Computed values

At the r2SCAN meta-GGA level, LaRhPtAl2 (P4/nmm) shows a states at the Fermi level per eV per atom of its element (La 5d) of 0.80, a states at the Fermi level per eV per atom of its element (La 4f) of 0.075, a states at the Fermi level per eV per atom of its element (Rh 4d) of 0.21, a states at the Fermi level per eV per atom of its element (Pt 5d) of 0.22 and a states at the Fermi level per eV per atom of its element (Al 3p) of 0.45.